First-principles data

compound  space group  functional  remark  result
FeNi$_6$Ge  P4/mmm  DFT-PBEsol  -  lowest optical phonon at the zone centre (negative if imaginary) 144.3 cm⁻¹
WCr$_2$PtP  P4/mmm  PBEsol+DMFT  -  computed band gap 0.00 eV
YRu$_3$AlSn  P6/mmm  rVV10  doubtful: it includes the strain energy of another functional's geometry  formation energy -0.19 eV per atom
Pt2MoS6  C2/m  PBEsol+DMFT  -  largest lasting moment of a d shell in the paramagnet 1.530 μB; largest instantaneous moment of a d shell 2.217 μB